When the F(O)–N(O) pair in cubic yttrium oxide in Ia3̄, #206 (charge -1, spin 1/2, about C1 symmetry, nucleus: Y with 6 O at 2.28 to 2.34 Å, 3.84 Å from the atom with the most spin) is calculated with HSE06 hybrid DFT (remark: hardly checked against measurements for such a metal; this charge is never the stable one; the orbital term is left out, and may be large; the isotropic part lacks core polarization), the smallest-magnitude principal value of the ⁸⁹Y hyperfine tensor is -25.3 MHz, the ⁸⁹Y hyperfine A-tensor eigenvalue of second-largest magnitude is -25.4 MHz and the ⁸⁹Y principal hyperfine coupling constant (largest in magnitude) is -29.5 MHz.